Compound & Symmetry & Case & Functional & Result \\
\hline
Tl$_{4}$TiSnO$_{6}$ & Pmn2$_{1}$, no. 31 & temperature: 300 & r2SCAN+U & lattice thermal conductivity along c at 300 K by the Boltzmann equation in r2SCAN+U 0.72 W/(m K) \\
CuBe$_{4}$CoO$_{6}$ & R$\bar{3}$m, no. 166 & temperature: 300 & r2SCAN+U & lattice thermal conductivity along c at 300 K by the Boltzmann equation in r2SCAN+U 41.02 W/(m K) \\
Pt$_{2}$TiO$_{6}$ & P321, no. 150 & temperature: 300 & r2SCAN+U & lattice thermal conductivity along c at 300 K by the Boltzmann equation in r2SCAN+U 33.35 W/(m K) \\
HgHfV$_{2}$O$_{8}$ & I$\bar{4}$, no. 82 & temperature: 300 & r2SCAN+U & lattice thermal conductivity along c at 300 K by the Boltzmann equation in r2SCAN+U 2.38 W/(m K) \\
AlWO$_{4}$ & Cmmm, no. 65 & temperature: 300 & r2SCAN+U & lattice thermal conductivity along c at 300 K by the Boltzmann equation in r2SCAN+U 31.90 W/(m K) \\
delafossite copper scandium oxide & R$\bar{3}$m, no. 166 & temperature: 300 & r2SCAN+U & lattice thermal conductivity along c at 300 K by the Boltzmann equation in r2SCAN+U 32.49 W/(m K) \\
HfW$_{3}$O$_{8}$ & P3m1, no. 156 & temperature: 300, grain: 50 & r2SCAN+U & lattice thermal conductivity along c at 300 K by the Boltzmann equation in r2SCAN+U 12.03 W/(m K); share of the lattice thermal conductivity in r2SCAN+U at 300 K that is left in grains of 50 nm 40 % \\
CuTeCl5 & C2 & temperature: 300 & r2SCAN+U+rVV10 & lattice thermal conductivity along c at 300 K by the Boltzmann equation in r2SCAN+U 0.88 W/(m K) \\
Cu2Ta4O11 & C2/c & temperature: 300 & r2SCAN+U & lattice thermal conductivity along c at 300 K by the Boltzmann equation in r2SCAN+U 2.90 W/(m K) \\
Cs2Mo4O13 & R3 & temperature: 300 & r2SCAN+U & lattice thermal conductivity along c at 300 K by the Boltzmann equation in r2SCAN+U 0.53 W/(m K) \\
PbCu$_{2}$O$_{2}$ & C2/c, no. 15 & temperature: 300 & r2SCAN+U & lattice thermal conductivity along c at 300 K by the Boltzmann equation in r2SCAN+U 3.08 W/(m K) \\
spinel zinc cobaltite & - & temperature: 300 & r2SCAN+U & lattice thermal conductivity along c at 300 K by the Boltzmann equation in r2SCAN+U 61.52 W/(m K) \\
BaMoO4 & P21/c & temperature: 300, grain: 10 & r2SCAN+U & lattice thermal conductivity along c at 300 K by the Boltzmann equation in r2SCAN+U 0.92 W/(m K) \\
CsCuO$_{2}$ & Cmcm, no. 63 & temperature: 300 & r2SCAN+U & lattice thermal conductivity along c at 300 K by the Boltzmann equation in r2SCAN+U 11.67 W/(m K) \\
CsV3O8 & P21/m & temperature: 300 & r2SCAN+U & lattice thermal conductivity along c at 300 K by the Boltzmann equation in r2SCAN+U 0.83 W/(m K) \\
molybdenum trioxide (MoO$_{3}$) & P6$_{3}$/m, no. 176 & temperature: 300 & r2SCAN+U & lattice thermal conductivity along c at 300 K by the Boltzmann equation in r2SCAN+U 9.29 W/(m K) \\
AlTiTaO$_{6}$ & P4$_{2}$nm, no. 102 & temperature: 300 & r2SCAN+U & lattice thermal conductivity along c at 300 K by the Boltzmann equation in r2SCAN+U 3.68 W/(m K) \\
TlV$_{3}$O$_{8}$ & P2$_{1}$/m, no. 11 & temperature: 300 & r2SCAN+U & lattice thermal conductivity along c at 300 K by the Boltzmann equation in r2SCAN+U 0.48 W/(m K) \\
delafossite AgCoO2 & R-3m & temperature: 300, grain: 50 & r2SCAN+U & lattice thermal conductivity along c at 300 K by the Boltzmann equation in r2SCAN+U 42.41 W/(m K); share of the lattice thermal conductivity in r2SCAN+U at 300 K that is left in grains of 50 nm 39 % \\
V2WO8 & P21/c & temperature: 300 & r2SCAN+U & lattice thermal conductivity along c at 300 K by the Boltzmann equation in r2SCAN+U 1.70 W/(m K) \\
CuBO$_{2}$ & I$\bar{4}$2d, no. 122 & temperature: 300 & r2SCAN+U & lattice thermal conductivity along c at 300 K by the Boltzmann equation in r2SCAN+U 11.10 W/(m K) \\
WO3 & P63 & temperature: 300 & r2SCAN+U & lattice thermal conductivity along c at 300 K by the Boltzmann equation in r2SCAN+U 8.14 W/(m K) \\
CuSiBO$_{4}$ & I$\bar{4}$, no. 82 & temperature: 300 & r2SCAN+U & lattice thermal conductivity along c at 300 K by the Boltzmann equation in r2SCAN+U 8.44 W/(m K) \\
La$_{7}$ScMo$_{6}$O$_{30}$ & R$\bar{3}$, no. 148 & temperature: 300 & r2SCAN+U & lattice thermal conductivity along c at 300 K by the Boltzmann equation in r2SCAN+U 2.24 W/(m K) \\